[r2SCAN] Cr3 Mn1 [No. 123]: E_form = 0.02 eV/atom
[r2SCAN] Mo1 Rh2 V3 [No. 65]: net spin moment = 0.49 μB/atom
[r2SCAN+rVV10] Ca1 Pa1 S6 U1 [No. 163]: E_form = -1.78 eV/atom
[r2SCAN+U] Bi2Cr3O8 [P63mc]: C11 = 198 GPa, C12 = 76.4 GPa, C13 = 26.2 GPa, C33 = 38.6 GPa, C44 = 14.3 GPa
[r2SCAN+rVV10] P2 S8 Zr1 [No. 118]: E_form = -0.67 eV/atom
[r2SCAN] Ca2 Sn1 Zn5 [No. 63]: closest Zn–Zn contact distance = 2.52 Å, nearest-neighbour bond length d(Zn–Sn) = 2.67 Å, nearest-neighbour bond length d(Ca–Zn) = 3.08 Å
[r2SCAN] Au1 Ge4 Pt3 Y2 [No. 115]: E_form = -0.84 eV/atom
[r2SCAN] As1 Si1 V1 [No. 129]: DOS at the Fermi level = 0.16 per eV per atom